The recoil ejection of H from the surface of initially adsorbate-free Mo(110) slab with H added at an areal density of 1.2 nm⁻² (outward normal impulse on an outermost hydrogen atom bound to the surface via 3 molybdenum neighbors, recoil energy 3.258 eV, one trajectory in a 0.84 nm² simulation cell at 0 K) was studied in r2SCAN molecular dynamics, where its outward normal displacement of H at t = 2.21 fs equals 0.54 angstrom, its outward normal displacement of H at t = 4.76 fs equals 1.07 angstrom, its outward normal displacement of H at t = 7.48 fs equals 1.50 angstrom, its outward normal displacement of H at t = 12.16 fs equals 2.02 angstrom and its outward normal displacement of H at t = 18.98 fs equals 2.53 angstrom.
solid Cu(C7H11N2)(C6H12) (C7H11N2 has SMILES CC([NH-])=CC1=NCCC1, C6H12 has SMILES C=CC(C)(C)C) (molecular crystal, space group P212121, 4 formula units per primitive cell) was studied in rev-vdW-DF2 (remark: this method missed its lab check on differences between like compounds), where its zero-point energy change on sublimation equals -2.2 kJ mol⁻¹.
RhCl(CO)2* + O* → RhCl(CO)* + CO2* over Rh(211) at an O precoverage of 7.5 per nm² (in-plane cell area 1.07 nm²) was studied in rev-vdW-DF2 (remark: this method missed its lab check on clean surfaces' barriers; the layer rearranges into a higher form than its reference, and a lower one may exist; the barrier may be too high, as the path starts above the reactants' lowest state; the barrier may be too low, as DFT didn't follow the whole path), where its transition-state energy relative to the separately adsorbed reactants equals 1.70 eV.
Within optB88-vdW//rev-vdW-DF2, the reaction CoI* → Co* + I* on Co/Si-terminated CoSi2(110) (remark: this method puts whole depositions too far uphill) is found to have a ΔE_rxn (species adsorbed separately) of -0.22 eV.